DFT results

1. MgCd₂SeTe₂ in Imm2, orthorhombic, Hg_Cd defect (next to 2 Se and 2 Te), 1 in 10: PET-OMat-S (machine-learned potential) substitution energy 0.75 eV
2. TaNb₂Co₉(0001) in R3̄m, rhombohedral, 6.2 Å film: PBEsol+SOC E_surf 2.92 J/m^2
3. La₂Se₂HF in P6̄m2, hexagonal: r²SCAN a-axis lattice constant 4.182 angstrom, lattice parameter c 8.149 angstrom
4. Mo3Se3I in R-3, neutral I vacancy, 28-atom cell: r2SCAN+SOC mean density of states in a window of roughly ±0.4 eV centred on EF 0.465 states/eV per atom
5. ScCuOS(100) in P4/nmm, tetragonal, 10.8 Å film: r²SCAN (remark: doubtful: the cells may differ in a second way, such as a distortion that only some of them made, so their differences needn't come from the stated change) E_vac − E_CBM 2.37 eV
6. Cd₂ZnS₃ in Cm, monoclinic: vdW-DF3-opt2 volume per atom 23.3 A^3/atom
7. Fe11Si5 in Pm-3m: r²SCAN mean density of states in a window of roughly ±0.4 eV centred on EF 0.721 states/eV per atom, spin polarisation in the vicinity of the Fermi level -11.96 %, largest on-site spin moment 2.788 μB
8. W₂P₃ in C2/m, monoclinic, neutral V_P defect (site 1 of 3), 30-atom cell, W-rich: PBEsol E_form 2.76 eV
9. MgLa₂PtO₆ in P2₁/c, monoclinic: HSE06 volume per atom 12.4 A^3/atom
10. dibarium nitride(101̄1) in R3̄m, rhombohedral, 10.1 Å film: LDA electron work function 2.21 eV
11. YNi4Cu8 in C2/m: HSE06 mean density of states in a window of roughly ±0.4 eV centred on EF 0.335 states/eV per atom
12. Ca₃Pt₄Ga₄ in I4̄2m, tetragonal, neutral V_Ca defect (site 2 of 2), 33-atom cell, from the pure elements: LDA (remark: doubtful: it includes the strain energy of another functional's geometry) E_form 2.79 eV